Compound; Symmetry; Case; Method; Remark; Result
Ru3Sn7; Im-3m; neutral Sn vacancy, site 16f at 0.16 0.16 0.16, Sn-rich; r²SCAN; -; "formation energy before relaxation 2.68 eV; change in total magnetic moment 0.0 Bohr magnetons"
RhSbS(110); P2₁3, cubic; S termination above Rh, from the bulk band edges; r²SCAN; -; electron affinity (EA) 4.1 eV
In2GeSe4; C2/m; (110) surface, ending in Se over In, from the bulk band edges; r²SCAN+rVV10; -; valence band maximum below the vacuum level 5.1 eV
PtAlTe₄; C2/m, monoclinic; -; r²SCAN+rVV10; -; calculated E_gap with SO coupling 0.00 eV
Mo3SeBr7; P3m1; -; r²SCAN+U+rVV10; -; volume per atom 28 Å3/atom
GaMoF₆(101̄4); R3̄, rhombohedral; F termination above F and GaMoF₂; r²SCAN+U; -; atom-projected moment m of the Mo atoms closest to the surface 1.53 Bohr magnetons
α-Ge; -; S–N complex (S_Ge–N_Ge); HSE06; -; "binding energy for EF at the VBM (isolated defects minus complex) 1.70 eV; binding energy for EF at midgap (isolated defects minus complex) 2.29 eV; binding energy for EF at the CBM (isolated defects minus complex) 1.63 eV; binding energy for neutral defects (isolated defects minus complex) 2.00 eV"
tetragonal SrSnO₃; -; Sr vacancy defect (Vac_Sr), at the allowed chemical potentials that minimize its formation energy; r²SCAN with HSE06 band edges; -; "E_f(q = +2, EF = E_VBM) 3.58 eV; E_f(q = -1, EF = E_VBM) 5.01 eV; E_f(q = -2, EF = E_VBM) 6.29 eV"
monoclinic HfO₂; P2₁/c, monoclinic; Ti–Si complex (Ti_Hf–Si_Hf); r²SCAN; "Si_Hf–Ti_Hf(-4) may not be converged; some electrons of Si_Hf(-2) may be the host's own"; binding energy for (Si_Hf–Ti_Hf)′′′′ formed from Si_Hf′′ + Ti_Hf′′ (isolated defects minus complex) -0.32 eV
LaCu(001); Pnma, orthorhombic; LaCu termination above LaCu; r²SCAN; -; half the trace of the surface stress tensor (tensile positive) 0.7 N/m
Er₂MgSe₄; Fd3̄m, cubic; Mg-on-Er antisite defect (Mg_Er); DD-RSH-CAM; "further charges may be stable; 4f levels left out"; "(0/-) acceptor level above the valence band 0.40 eV; (0/-) acceptor level below the conduction band 2.23 eV"
Hf2TiO6; P42/mnm; neutral O vacancy, site 4f at 0.3 0.3 0, O-rich; r²SCAN; -; formation energy E_f 6.6 eV
GdYO₃; Pnma, orthorhombic; -; r²SCAN; -; volume per atom 15 Å3/atom
α-SnSe; Pnma, orthorhombic; Mg replacing Sn (Mg_Sn), at the allowed chemical potentials that minimize its formation energy; r²SCAN+rVV10 with HSE06 band edges; -; ΔHf (EF = E_VBM + Eg/2) 0.91 eV
ZnGaAlO₄; Imma, orthorhombic; Al vacancy defect (Vac_Al), at the allowed chemical potentials that minimize its formation energy; r²SCAN with HSE06 band edges; -; "E_f(q = +2, EF = E_VBM) 4.63 eV; E_f(q = +1, EF = E_VBM) 5.20 eV; E_f(q = -2, EF = E_VBM) 9.33 eV; E_f(q = -3, EF = E_VBM) 12.14 eV"
Er₂Ge₂O₇; P4₁2₁2, tetragonal; interstitial O (Oᵢ), at the allowed chemical potentials that minimize its formation energy; r²SCAN with HSE06 band edges; -; ΔHf (EF = E_VBM + Eg/2) 2.22 eV